DFT results

Calculations on SnIrS (P2_1/c, no. 14) with AM05 (remark: doubtful) yield a harmonic mean of the directional hole effective masses of 0.418 mₑ. Calculations on LaSrNO (R3m, no. 160) with DFT (r2SCAN) (remark: doubtful) yield a harmonic mean of the directional hole effective masses of 1.753 mₑ. With optPBE-vdW, we obtain for Ga2SeS (P6_3mc, no. 186) a harmonic mean of the directional hole effective masses of 0.364 mₑ. Calculations on BiAl2Cs2AsH2 (P3m1, no. 156) ((1+1) SL) with DFT (LDA) (remark: doubtful: the gap is so narrow that the bands may be inverted) yield a harmonic mean of the directional hole effective masses of 0.180 mₑ. With DFT (r2SCAN), we obtain for GaAlAg2O4 (R-3m, no. 166) ((1+1) SL) (remark: doubtful) a harmonic mean of the directional hole effective masses of 0.789 mₑ. Calculations on RbTlF2 (Pmma) (4 + 4 superlattice) with r2SCAN+rVV10 yield a harmonic mean of the directional hole effective masses of 0.834 mₑ. Calculations on Ni2IrCoV2Si6 (Pm, no. 6) ((1+1) SL) with r2SCAN+rVV10 (remark: doubtful: the gap is so narrow that the bands may be inverted) yield a harmonic mean of the directional hole effective masses of 1.499 mₑ. With DFT (r2SCAN), we obtain for ZrCeSr2N4 (P2/m, no. 10) ((1+1) SL) a harmonic mean of the directional hole effective masses of 0.533 mₑ.